monoclinic Ta₅Nb intermetallic in P2/m, monoclinic, (100) slab, 11.3-Å-thick slab | WC (remark: doubtful: it includes the strain energy of another functional's geometry) | surface energy: 2.88 J/m^2
orthorhombic SnTiSrBaO₆ in Pmmm, orthorhombic | PBE | theoretical band gap: 2.46 eV
PbSnS2 in P21/m | rev-vdW-DF2 | lattice parameter along the a axis: 4.248 Å | cell parameter along the b axis: 4.130 Å | cell parameter along the c axis: 11.79 Å | D_calc: 6.316 g/cc | average distance from each atom to its closest neighbor: 2.731 Å | conventional unit-cell parameter β: 97.63 ° [expt.: PbSnS2 (teallite, Pnma): density 6.36 g/cm³ (measured specific gravity)]
Pb2SnS2Se in P3m1, (11-20) surface, 8.5 Å film | HSEsol | E_vac − E_CBM: 3.29 eV
A-type Sc₂O₃, nitrogen on the oxygen site (N_{O}) (6-fold site), 11.1% N substitution | r²SCAN | theoretical widest gap in the density of states around E_F: 2.329 eV | theoretical E_LUMO − E_HOMO: 0.506 eV [expt.: undoped Sc2O3 (Ia-3): band gap 5.7 eV]
orthorhombic ordered NbAs₀.₅P₀.₅(100) in Imm2, orthorhombic, 6.7-Å-thick slab | PBEsol | surface energy: 2.63 J/m^2
tetragonal copper thallium sulfide Cu₂TlS₂ in I4/mmm, tetragonal | PET-OMat-S (machine-learned potential) | formation enthalpy: -0.27 eV/atom
trigonal WSiC₂ in P3m1, trigonal, neutral silicon antisite on the tungsten site (Si_{W}) (site 2 of 3), 48-atom cell, μ_i = μ_i(pure element) | r²SCAN | E_form: -0.79 eV
rhombohedral cadmium indium aluminum oxide CdInAlO₄ in R3m, rhombohedral | BLYP | theoretical band gap: 1.22 eV
α-Ge, boron substitutional (B_{Ge}), 1 out of 32 | r²SCAN | lattice parameter along the a axis: 5.617 Å | average nearest-neighbor distance at the 4-coordinate dopant site: 2.138 Å | volumetric strain based on volume per atom: -3.067 %
MgTiB4 in P6/mmm, C substituting for B, 25% C | PBE | density of electronic states g(E) within roughly 0.4 eV on either side of the Fermi level: 0.244 states/eV per atom
MgZn3O4 in Pm | PBEsol | cell volume per atom: 11.9 Å³ per atom
triclinic ordered Mg₀.₂₅Cd₀.₅Zn₀.₂₅Te₀.₂₅S₀.₇₅ in P1, triclinic | PET-OMat-S (machine-learned potential) | transverse sound velocity v_t of the polycrystalline aggregate: 2.118 km/s | Debye temperature (elastic): 238.6 K
orthorhombic scandium ruthenium carbide Sc₃RuC₄(100) in Immm, orthorhombic, 8.2-Å-thick slab | LDA | density of electronic states g(E) within roughly 0.2 eV on either side of the Fermi level: 0.601 states/eV per atom
β-Sn(101) in I4₁/amd, tetragonal, 5.7-Å-thick slab | LDA | surface energy: 0.47 J/m^2 [expt.: Sn (I41/amd): mean surface energy 0.685 J/m² (solid-vapour, at the melting point)]
monoclinic ScGaSb₂SeTe₅ in Pm, monoclinic | PBE | average nearest-neighbor distance around Sb (CN = 6): 3.065 Å | average nearest-neighbor distance around Sc (CN = 6): 2.951 Å